Simulation summary

| compound | symmetry | method | result |
|---|---|---|---|
| Sc$_{3}$NiIn$_{5}$ | P$\bar{6}$2m | r2SCAN | enthalpy of formation -0.46 eV per atom |
| IrAsS$_{4}$ | C2/m | r²SCAN+rVV10 | elastic stiffness constant C$_{46}$ -27.4 GPa |
| C$_{11}$H$_{8}$AuCl$_{2}$N | Cc | r²SCAN+rVV10 | average Bader volume per N atom 11.4 Å3; average Bader volume per H atom 6.1 Å3; average Bader volume per Au atom 19.6 Å3; average Bader volume per C atom 10.6 Å3; average Bader volume per Cl atom 30.4 Å3 |
| Y$_{3}$As$_{2}$S | P$\bar{3}$m1 | r2SCAN | real part ε$_{1}$ of the complex permittivity for 633 nm light 6.6; imaginary dielectric function ε$_{2}$(633 nm) 3.5 |
| MgRhGe$_{4}$ | I4/mcm | r2SCAN | average interband contribution to Im(ε) in the 800–2500 nm range 37 |
| MgIn$_{2}$ | P2/m | r2SCAN | average Bader volume per Mg atom 8.5 Å3; average Bader volume per In atom 31.4 Å3 |
| Sr$_{2}$GeO$_{4}$ | Ama2 | r²SCAN shifted to the HSE06 gap | RI (long-wavelength limit) 1.76; ε$_{∞}$ 3.08; index of refraction n for 589 nm light 1.78; long-wavelength birefringence 0.032; 589 nm birefringence 0.032; Abbe value 47 |
| MgSnF$_{4}$ | P$\bar{1}$ | r2SCAN | elastic stiffness constant C$_{24}$ 9.9 GPa; elastic stiffness constant C$_{25}$ 6.4 GPa; elastic stiffness constant C$_{26}$ 4.6 GPa; elastic stiffness constant C$_{34}$ -1.0 GPa; elastic stiffness constant C$_{35}$ 15.7 GPa; elastic stiffness constant C$_{36}$ 2.0 GPa |